| crystal | space group | functional | bulk modulus [GPa] |
|---|---|---|---|
| tetragonal LaPd6Bi intermetallic | P4/mmm | PBEsol | 142 |
| cubic Pt7In intermetallic | Fm-3m | r2SCAN | 245 |